{"formula": "monoclinic zirconia", "sg": "P21/c, #14", "case": "H_i-Al_Zr associate, charge +1, spin 1/2, about C1 symmetry, nucleus: O with 4 Zr at 2.15 to 2.33 Å, 2.54 Å from the atom with the most spin", "xc": "r2SCAN on HSE06 geometries", "remark": "a lower, rearranged state exists; in a test radical the isotropic part was over 25% off the all-electron value", "isotropic hyperfine interaction with the oxygen-17 nucleus [MHz]": -6.74, "anisotropic ¹⁷O hyperfine coupling constant b (A∥ = a + 2b) [MHz]": -4.83}
{"formula": "monoclinic hafnium oxide", "case": "H_i-Ta_Hf associate, charge +1, spin 1/2, about C1 symmetry, nucleus: O with 1 Ta at 2.15 Å and 3 Hf at 2.16 to 2.25 Å, 2.15 Å from the atom with the most spin", "xc": "r2SCAN on HSE06 geometries", "remark": "this charge is never the stable one; in a test radical the isotropic part was over 25% off the all-electron value", "isotropic hyperfine interaction with the oxygen-17 nucleus [MHz]": -4.15, "anisotropic ¹⁷O hyperfine coupling constant b (A∥ = a + 2b) [MHz]": -3.22}
{"formula": "α-alumina", "case": "Cl_O-Ca_Al associate, charge +2, spin 1, about C1 symmetry, nucleus: O with 3 Al at 1.85 to 1.93 Å, 1 Ca at 2.09 Å and 1 O at 2.11 Å, 2.11 Å from the atom with the most spin", "xc": "hybrid DFT (HSE06)", "isotropic hyperfine interaction with the oxygen-17 nucleus [MHz]": -38.3, "anisotropic ¹⁷O hyperfine coupling constant b (A∥ = a + 2b) [MHz]": -30.2, "¹⁷O nuclear quadrupole coupling e²Qq/h [MHz]": -5.28, "asymmetry parameter of the electric-field-gradient (EFG) tensor": 0.28, "integrated spin magnetization in the atom's Voronoi volume [electrons]": 0.356, "PAW-sphere s spin population of the atom [electrons]": 0.012}